First-principles data

* titanite-type CaGe2O5 (#15), Cr on the Ge site (Cr_{Ge}) (6-fold site), 1 in 8: r2SCAN+rVV10 substitution energy E_sub -0.85 eV
* Sc2HfRu3 (P-3m1), Ni substituting for Ru (next to 1 Hf and 7 Sc), 1 in 18: DFT (PBEsol) substitution energy E_sub -0.26 eV
* TlLi2 (#63), Ag on the Tl site (Ag_{Tl}), 1 in 12: r2SCAN+SOC substitution energy E_sub 0.52 eV
* PbLi2GeCl6 (#146), Zn on the Li site (Zn_{Li}) (site 1 of 2), 1 in 6: DFT (PBEsol) substitution energy E_sub 3.63 eV
* RuMoNb6 (#139), Au on the Ru site (Au_{Ru}), 1 in 4: OFR2 (remark: doubtful: it includes the strain energy of another functional's geometry) substitution energy E_sub 0.96 eV
* SnMgF6 (#148), Bi on the Sn site (Bi_{Sn}), 1 in 4: r2SCAN meta-GGA substitution energy E_sub 3.36 eV
* B6C (#166), Ge on the B site (Ge_{B}) (next to 1 C), 1 in 48: AM05 (remark: doubtful: it includes the strain energy of another functional's geometry) substitution energy E_sub 2.70 eV
* PtRh2ScB (#10), Zn on the Pt site (Zn_{Pt}), 1 in 6: DFT (PBEsol) substitution energy E_sub 1.65 eV
* Al2Pt8Si (#2), Ag on the Pt site (Ag_{Pt}) (10-fold site), 1 in 24: DFT (PBEsol) substitution energy E_sub 0.38 eV
* HgTe (F-43m), Bi substituting for Hg, 1 in 16: r2SCAN meta-GGA (remark: doubtful) substitution energy E_sub 0.92 eV
* Cd3HgSe2Te2 (Cmm2), S substituting for Te, 1 in 8: mBEEF (remark: doubtful: it includes the strain energy of another functional's geometry) substitution energy E_sub -0.21 eV
* AgHg2AlSe4 (I-42m), In substituting for Hg, 1 in 8: SevenNet-0+D3(BJ) (machine-learned potential) substitution energy E_sub -0.75 eV